Calculated properties

We ran rev-vdW-DF2 on the reaction Al(CH3)2BrCl* → Al(CH3)2Cl* + Br* on Al-terminated Al3Ta(110) and found that its length of the breaking Al-Br bond in the transition state is 2.85 Å, its TS imaginary mode frequency with a frozen slab (absolute value) is 58 1/cm, its q_Bader(ads) at the TS is -0.96 e and its ZPE correction to Ea,fwd is -0.01 eV.